Simulation summary

ωB97M-V//PBE0-D3(BJ) run on gas-phase reaction Al(NEt2)3 + HF → AlF(NEt2)2 + HNEt2 (remark: not checked against measurements) finished: ΔH_298K for the reaction = -105.5 kJ/mol, Gibbs free energy change of the reaction at 298 K and 1 bar = -120 kJ/mol, Gibbs free energy change of the reaction at 500 K and 1 bar = -130 kJ/mol, Gibbs free energy change of the reaction at 700 K and 1 bar = -140 kJ/mol
rev-vdW-DF2//r²SCAN+rVV10 run on α-cristobalite SiO2(101) with 4.9 single Si-OH groups per nm², reaction O-WF5* + NH3 → O-WF4(NH2)* + HF (co-reactant's ligand exchange; following O-H* + WF6 → O-WF5* + HF; the grafted W is bonded to one O of the surface), 1.63 nm² simulation cell (remark: not checked against measurements) finished: adsorption energy before reaction (negative if bound) = -0.66 eV, reaction energy from separated reactants to separated products, best site found = 0.31 eV
r²SCAN+rVV10 run on restructured bare (010) surface of β-Ga2O3 following adsorption of 7.3 molecules of HF per square nanometer, in-plane supercell area: 1.37 nm2 (remark: a rebuilt layer, which a real surface needn't reach) finished: broken back-bond count per simulation cell = 14
r²SCAN+rVV10//PBE0-D3(BJ) run on the gas-phase reaction Mo2F10 → 2 MoF5 (remark: not checked against measurements; a ground state's spin is unsure) finished: reaction enthalpy for dissociation at 298 K = 123.7 kJ/mol
scalar-relativistic r²SCAN run on isolated neutral Rb–Sb atom pair, head-on approach along the lowest potential curve found, at the stated c.m. energy (remark: not checked against measurements) finished: r_min at 1000 eV = 0.691 Å, r_min at 3000 eV = 0.485 Å
r²SCAN run on a-InZnO (In:Zn = 1:5), O atom (bonded to 1 In and 3 Zn; 3.09 Å from the defect) at an O vacancy holding one H (charge +1; as H on metal; the missing O was bonded to 4 Zn; nearest metals Zn at 1.8 Å, Zn at 1.8 Å, Zn at 2.4 Å, Zn at 2.9 Å and Zn at 3.1 Å) (remark: such values missed their lab check; a learned potential made the glass) finished: ¹⁷O quadrupolar coupling constant C_Q = -2.55 MHz, asymmetry parameter η of the electric field gradient tensor = 0.76
binary-encounter-Bethe (BEB) theory on Hartree-Fock orbitals with an ωB97M-V threshold run on gaseous ZnHF, name: fluorohydridozinc (remark: not checked against measurements) finished: maximum total electron-impact ionization cross section = 4.05 Å², incident electron energy at maximum ionization cross section = 108 eV
r²SCAN run on amorphous 5:1:6 indium-gallium-zinc oxide, Zn atom (bonded to 4 O; 3.47 Å from the defect) at an O vacancy (charge 0; the missing O was bonded to 1 In, 1 Ga and 2 Zn; nearest metals Ga at 1.5 Å, In at 2.0 Å, Zn at 2.1 Å, Zn at 2.8 Å and Zn at 2.9 Å) (remark: such values missed their lab check; a learned potential made the glass) finished: ⁶⁷Zn quadrupole coupling C_Q (eQV_zz/h) = -16.1 MHz, asymmetry parameter η of the electric field gradient tensor = 0.71
optB88-vdW//rev-vdW-DF2 run on CH3F(ads) on NbSi2(10-12) with Si termination (remark: the same calculation in rev-vdW-DF2 missed its lab check on binding energies) finished: harmonic free energy of adsorption at 10 Pa and 200 °C = 0.79 eV, harmonic free energy of adsorption at 10 Pa and 300 °C = 0.99 eV, harmonic free energy of adsorption at 10 Pa and 400 °C = 1.19 eV
r²SCAN+rVV10 run on O(2×2)/Ru(0001) surface with hcp-site O at 1/4 ML coverage, Si atom (bonded to N and 3 C; one of 2 alike) of intact adsorbed SiMe3(NHSiMe3), at a coverage of 0.99/nm² finished: d_Si-N = 1.73 Å, length of the shortest silicon–carbon bond = 1.86 Å, Si-C bond length (max) = 1.89 Å, vertical offset Δz from the highest non-H atom of the pre-adsorption surface = 2.9 Å
HSE06 on r²SCAN geometries run on amorphous In-Ga oxide (In:Ga = 1:2), In atom (neighbours O at 2.10, 2.13, 2.15, 2.15 and 2.23 Å; nearest metal Ga at 3.18 Å; 3.82 Å from the defect) at an O vacancy holding one H (charge 0; as H on metal; the missing O was bonded to 3 In and 1 Ga; nearest metals Ga at 1.8 Å, In at 2.2 Å, In at 2.4 Å, In at 2.8 Å and Ga at 3.0 Å) (remark: not checked against measurements; a learned potential made the glass; this method's Ga and In couplings were 30 to 70% too small in two measured radicals; the isotropic part lacks core polarization; this form is never the stable one in HSE06) finished: isotropic hyperfine parameter a for In-115 = 77.0 MHz, principal hyperfine parameter Aii of ¹¹⁵In (smallest in magnitude) = 74.0 MHz, principal hyperfine parameter Aii of ¹¹⁵In (second largest in magnitude) = 75.0 MHz, ¹¹⁵In hyperfine coupling tensor principal component (largest in magnitude) = 82.0 MHz
GGA-PBEsol run on wurtzite GaN with Gd on 33.3% of the cation sites, (0001) film at -3% biaxial strain, one quasi-random Ga32Gd16N48 cell (remark: not checked against measurements) finished: kt² = 1.5 %
RPBE//rev-vdW-DF2 run on BO_ads → B_ads + O_ads on NiSi(111), Ni/Si-terminated (remark: the barrier may be too low, as DFT didn't follow the whole path) finished: barrier height from the adsorbed reactant to the transition state = 1.27 eV
scalar-relativistic Hartree-Fock run on isolated neutral He–Ba atom pair, lowest-energy state found, with respect to the isolated atoms (remark: not checked against measurements) finished: two-body interaction energy at 2.4 Å separation = 0.589 eV, two-body interaction energy at 2.6 Å separation = 0.432 eV, two-body interaction energy at 2.8 Å separation = 0.335 eV, two-body interaction energy at 3 Å separation = 0.264 eV, two-body interaction energy at 3.25 Å separation = 0.195 eV, two-body interaction energy at 3.5 Å separation = 0.140 eV
r²SCAN+rVV10 run on polar orthorhombic (Pca21) HfO2 with Sr on 3.12% of the cation sites and compensating vacancies on 1.56% of the O sites, (111) film at -3% biaxial strain, one quasi-random Hf31SrO63 cell finished: effective coordination of Sr atoms = 6.2, average first-shell bond length of Sr = 2.411 Å, effective coordination of Hf atoms = 6.7, average first-shell bond length of Hf = 2.106 Å, effective coordination of O atoms = 3.4, average first-shell bond length of O = 2.107 Å
ωB97X-D3(BJ) run on gaseous BMeCl2, name: dichloro(methyl)borane finished: boron–carbon distance = 1.557 Å, central atom–ligand distance d(B–Cl) = 1.753 Å, C-B-Cl bond angle = 121 °, bond angle ∠(Cl–B–Cl) = 117 °
r²SCAN+rVV10 run on t-Hf0.5Zr0.5O2:Sr (P42/nmc) with 3.12% Sr on the cation sublattice and 1.56% charge-compensating V_O on the O sublattice, Zr16Hf15SrO63 SQS supercell, one configuration, matched to the polar phase's (001) plane at -1% biaxial strain, own lowest-energy orientation finished: ρ = 8.175 g/cm3, effective polar phonon wavenumber = 178 1/cm
HSE06 ΔSCF on r²SCAN geometries run on amorphous 5:1:3 indium-gallium-zinc oxide, In atom (neighbours O at 2.06, 2.13, 2.15, 2.17 and 2.20 Å; nearest metal In at 3.19 Å; 2.5 Å from the defect) at interstitial H (charge +1; as a hydroxyl; nearest metals In at 2.5 Å, In at 2.7 Å, Zn at 2.8 Å, In at 2.9 Å and In at 3.0 Å) (remark: not checked against measurements; a learned potential made the glass; without the cell's charged background, about 0.2 eV higher per unit of positive charge) finished: In 3d BE shift vs. mean In BE of the defect-free film = 0.34 eV
r²SCAN run on ScRuSi (space group Pnma) (remark: not checked against measurements) finished: Si-s fraction of the projected DOS at the Fermi energy = 1 %, Si p contribution to the projected density of states at the Fermi level = 21 %, Si-d fraction of the projected DOS at the Fermi energy = 1 %
RPBE on rescaled r²SCAN geometries run on TaN (space group P-6m2), free-standing 0.61 nm diameter [2-1-10] nanowire, 8 atoms per repeat, as Ta4N4 (remark: this method missed its lab check on elements' work functions) finished: WF = 4.16 eV
CCSD(T)//ωB97X-D3(BJ) run on gas-phase ion-pair formation e⁻ + SiI(OMe)2 → Si(OMe)2⁺ + I⁻ + e⁻ (remark: not checked against measurements) finished: thermochemical reaction threshold ΔE(0 K) = 6.87 eV
r²SCAN ΔSCF on r²SCAN+rVV10 geometries run on Ir(111)-(2×2) with 0.25 ML of O in fcc sites, N atom (bonded to 2 C and Si; one of 3 alike) of intact adsorbed SiH(NMe2)3, at a coverage of 0.98/nm² (remark: not checked against measurements; at best metastable, as a reacted form is lower) finished: ΔEB(N 1s) relative to gas-phase 3DMAS (N bound to 2 C and Si), with Φ of the adsorbate-free surface added to the adsorbate's EB = 0.47 eV, initial-state part of the N 1s shift (relative to N bonded to 2 C and Si in gaseous SiH(NMe2)3, after adding the adsorbate-free surface's work function) = 2.24 eV, final-state (screening) part of the N 1s shift (relative to N bonded to 2 C and Si in gaseous SiH(NMe2)3, after adding the adsorbate-free surface's work function) = -1.77 eV
r²SCAN+rVV10//rev-vdW-DF2 run on the reaction MoOF2* → MoF2* + O* on Mo(110) (remark: this method puts whole depositions too far uphill) finished: ΔE_rxn (species adsorbed separately) = -0.76 eV
RPBE ΔSCF on r²SCAN+rVV10 geometries run on gaseous tetrakis(ethylmethylamido)tin (Sn(NEtMe)4), C atom (bonded to 2 H, N and C; one of 4 alike), isolated molecule finished: C 1s XPS binding energy on the vacuum scale with single-line experimental calibration = 290.71 eV, ΔBE(C 1s) vs. gas-phase CH4 (reference C bonded to 4 H) = -0.13 eV